First-principles data

CH3C(O)2CHC(CH3)O adsorbed on Ru(0001) by optB88-vdW//rev-vdW-DF2 (remark: the same calculation in rev-vdW-DF2 missed its lab check) → formation energy referenced to gas-phase CH4, H2O and H2 3.96 eV
amorphous InGaZnO4 of low density (5.53 g/cm³), Zn atom (with a share of the trapped electrons; neighbours O at 1.88, 2.14 and 2.14 Å; nearest metal In at 2.60 Å; 3.89 Å from the defect) at an O vacancy holding one H (charge -1; as H on metal; the missing O was bonded to 1 In and 2 Ga; nearest metals Ga at 1.6 Å, In at 2.3 Å, Ga at 2.6 Å, Zn at 3.5 Å and Ga at 3.5 Å) by LAK on r²SCAN geometries (remark: such values missed their lab check; a learned potential made the glass; metals trap two of the electrons, and in HSE06 such forms are almost never as stable as charge +1; includes a lasting rearrangement of the glass) → ⁶⁷Zn C_Q -30.6 MHz, η (EFG) 0.20
indium gallium oxide (amorphous, 1 In per 1 Ga), O atom (neighbours Ga at 1.93 Å (which has 3 O), Ga at 1.93 Å (6 O), In at 2.19 Å (6 O); 3.29 Å from the defect) at an O vacancy holding one H (charge -1; as H on metal; the missing O was bonded to 3 In and 1 Ga; nearest metals Ga at 1.7 Å, In at 1.8 Å, In at 2.5 Å, Ga at 3.6 Å and Ga at 3.7 Å) by LAK on r²SCAN geometries (remark: such values missed their lab check; a learned potential made the glass; metals trap two of the electrons, and in HSE06 such forms are almost never as stable as charge +1) → ¹⁷O quadrupolar coupling constant C_Q -2.17 MHz, η (EFG) 0.81
a-SiO2 with 4.1 Si-CH3 groups/nm², etch step (*O)3Si(CH3) + HF(g) + HF(g) → (*O)3SiF + CH4(g) + HF(g) (HF replacing CH3, with a second HF as the proton's relay), Si center with bond distances of 1.61, 1.64 and 1.66 Å to O and 1.84 Å to C before reaction, 1.84 Å bond cleaved, 1.45 nm² simulation cell by HSE06-D3(BJ)//r²SCAN+rVV10 (remark: not checked against measurements; may include the release of crowding strain; one patch of a glass that a learned potential made; one site of one small amorphous model) → energy of the separated products relative to the separated reactants -1.55 eV, reaction energy ΔEr (free reactants to adsorbed products, desorption excluded) -2.06 eV, desorption energy E_des of both gas-phase products 0.51 eV
[In(C2H3N3)(H2O)5]³⁺(aq), octahedral, singlet, ligand bound by 1 ring N, protonated at ring N; ligand, in any protonation state: 1,2,3-triazole by ωB97M-V/SMD//B3LYP-D4 with no outer waters → WBI between In and the donor N atom in the ligand ring 0.40, min. In–O(aqua) Wiberg bond order (WBO) 0.31, max Wiberg BO for In–aqua bonds 0.33
zinc-blende Si0.5Ge0.5, W at the Si position (W_Si), atomically ordered alloy, net magnetization 2 μB/cell (q = 0), 1 μB/cell (q = -1) by HSE06 (remark: the same atoms are lower as another defect; the spin is unsure; such values missed their lab check) → lattice relaxation energy in charge state 0, starting from the relaxed structure of charge state -1 0.05 eV, SHR in charge state 0, from the geometry of charge state -1 2.1, ħΩ (charge 0, 0/-1 configuration coordinate) 24 meV, lattice relaxation energy in charge state -1, starting from the relaxed structure of charge state 0 0.05 eV, SHR in charge state -1, from the geometry of charge state 0 2.1, ħΩ (charge -1, 0/-1 configuration coordinate) 25 meV
surface step CCHCHCCCH2CC* + O* → CCHCHCCCHCC* + OH* on the (211) face of iridium by rev-vdW-DF2 (remark: not checked against measurements) → reaction energy for separately adsorbed reactants and products 0.30 eV
amorphous Si3N4 functionalized with NH2 (4.3/nm²) and NH (4.3/nm²), etch step (*N)2(*NH)Si(NH2) + HF(g) + HF(g) → (*N)(*NH)SiF(NH2) + *NH + HF(g) (HF breaking the Si-N back bond (to *N), with a second HF as the proton's relay), at the Si atom initially coordinated to four N atoms at 1.71, 1.71, 1.81 and 1.85 Å, breaking the 1.81 Å bond, 1.16 nm² supercell by r²SCAN+rVV10 (remark: its edge-sharing tetrahedra may be unusually reactive; one patch of a glass that a learned potential made; one site of one small amorphous model; the surface is metastable, as it has a lower form) → zero-point contribution to ΔE_rxn from separated reactants to separated products 0.17 eV
isolated TiO2(001) slab of 6 cation layers cleaved from bulk anatase (I41/amd), 2×2 supercell, 3 × (NH substituted for O) per 57 Å² cell on each surface by one-shot HSE06 on r²SCAN+rVV10 orbitals and geometries (remark: not checked against measurements) → surface energy per unit area (mean of both faces, relative to the crystal and free NH3 and H2O at 0 K) 1.7 J/m², ΔE per O → NH substitution vs. the bare slab (NH3 in, H2O out, negative if favorable) 0.788 eV
m-HfO2, N–N defect pair (N_i–N_i), charge +1, spin 1/2, about C1 symmetry, nucleus: O with 1 N at 1.44 Å and 3 Hf at 2.13 to 2.33 Å, 2.17 Å from the atom with the most spin by PBEsol on HSE06 geometries (remark: this charge is never the stable one) → ¹⁷O hyperfine coupling (Axx + Ayy + Azz)/3 -9.70 MHz, b(¹⁷O) in A∥ = a + 2b -19.4 MHz, oxygen-17 quadrupole coupling constant (QCC) -11.3 MHz, net spin within the atom's Voronoi cell 0.102 electrons
SnCl4 + Zn(C2H5)2 → Sn(C2H5)Cl3 + Zn(C2H5)Cl (gas-phase ligand exchange) by transition-state theory with Eckart tunneling on ωB97M-V//ωB97X-D3(BJ) (remark: not checked against measurements) → log10 of the high-pressure-limit rate constant (cm³ molecule⁻¹ s⁻¹) at 100 °C -16.9, log10 of the high-pressure-limit rate constant (cm³ molecule⁻¹ s⁻¹) at 200 °C -16.6, log10 of the high-pressure-limit rate constant (cm³ molecule⁻¹ s⁻¹) at 300 °C -16.4, log10 of the high-pressure-limit rate constant (cm³ molecule⁻¹ s⁻¹) at 400 °C -16.2
Si(111) with one H bonded to every outermost Si atom, etch step (*Si)SiF3 + F(g) → *Si• + SiF4(g) (F• breaking the last Si-Si back bond; once the site has reacted with 2 HF), 1.15 nm² slab cell by HSE06-D3(BJ)//r²SCAN+rVV10 (remark: this method missed its lab check on barriers; its electronic state is in doubt; no saddle was found; semilocal DFT tends to lower or remove radicals' barriers) → Ea,overall (largest rise from any state to a later one, incl. desorption) 0.23 eV
cubic Ta (Im-3m), tensile loading in the [111] direction, uniaxial stress state by r2SCAN → spacing of the Ta-Ta neighbours stretched most by the load at 0% strain in tension 2.860 Å, spacing of the Ta-Ta neighbours stretched most by the load at 1% strain in tension 2.889 Å, spacing of the Ta-Ta neighbours stretched most by the load at 2.5% strain in tension 2.932 Å, spacing of the Ta-Ta neighbours stretched most by the load at 5% strain in tension 3.003 Å, spacing of the Ta-Ta neighbours stretched most by the load at 7.5% strain in tension 3.075 Å, spacing of the Ta-Ta neighbours stretched most by the load at 8.8% strain in tension 3.111 Å
a 5-atom Mn cluster on bare AlN(10-10), lowest heaped or upright form by r²SCAN+rVV10 → closest Mn···Mn contact within the cluster 2.51 Å, d_min to surface N 1.94 Å, Σq_Bader over the cluster atoms 1.32 e, Hirshfeld-partitioned net spin moment on the supported cluster 4.7 μ_B, adhesion energy relative to the free cluster frozen in its supported geometry (positive = bound) 7.79 eV
cubic NiAl (Pm-3m), step along [010] on the Al-ended (100) surface, vicinal (401), terrace width = 11.4 Å, step height = 1 layer, unreconstructed, minimum-energy edge termination (PBEsol, midpoint μ), CN_min = 8 (Al), Al deficit vs bulk + terraces = 0.5 atoms/period by LDA on rescaled PBEsol geometries (remark: the same calculation in r2SCAN+rVV10 missed its lab check) → E_step per period (μ halfway between the pure-element limits) 37 meV, step energy per unit length at chemical potentials midway between the pure-element limits 13.1 meV/Å, E_step per period (Ni-rich, μ_Ni = μ of pure Ni) -318 meV, E_step per period (Al-rich, μ_Al = μ of pure Al) 392 meV
Pb/1H-MoS2 monolayer with one upper-face S monovacancy (one Pb atom, no substrate), saddle-point geometry for through-sheet diffusion by r²SCAN+rVV10 → Δz from the sheet mid-plane (positive upward) -1.61 Å, atoms-in-molecules (AIM) charge on Pb 0.57 e, Hirshfeld atomic spin moment, Pb 0.00 μ_B, total magnetic moment 0 μ_B, distance of closest approach between Pb and S atoms 2.31 Å, distance of closest approach between Pb and Mo atoms 2.55 Å